Simulation summary

Si₂N₂O-on-silicon system with (001) substrate orientation, Si atom (bonded to 2 O at 1.59 to 1.62 Å and 2 N at 1.73 Å; bonded to the added O; 3.5 Å into the amorphous Si2N2O from the interface) at a Si dangling bond (backed by two N and one O) with added OH (charge 0; 3.9 Å into the amorphous Si2N2O from the interface) in a stack
functional: r²SCAN ΔSCF on HSE06 geometries
remark: atoms' shifts narrowly missed their lab check; one small model of the interface; the frozen core made Si's shifts 12% too large in test molecules
Si 2p binding energy shift with respect to the same atom without the defect: 0.25 eV

silicon, N on a lattice site adjacent to Te on a lattice site (N_{Si}–Te_{Si}), charge +1, atom: Si with 1 N at 1.83 Å and 3 Si at 2.35 to 2.44 Å, 1.8 Å from the defect
functional: HSE06 ΔSCF on r²SCAN geometries
remark: such values missed their lab check; one k-point can split like atoms by about 0.3 eV; the frozen core may make Si's shifts 10 to 20% too large
EB(Si 2p) − EB(Si 2p, perfect crystal): 1.20 eV